DFT results

C14H22O4 in P-1 | r2SCAN+rVV10 | average atomic basin volume of carbon from Bader analysis: 8.8 Å³ | average atomic basin volume of hydrogen from Bader analysis: 6.6 Å³ | average atomic basin volume of oxygen from Bader analysis: 15.0 Å³
cubic perovskite lead hafnium oxide | DFT-r2SCAN | ⟨q_Bader⟩(Pb): 1.41 e | ⟨q_Bader⟩(Hf): 2.71 e | ⟨q_Bader⟩(O): -1.37 e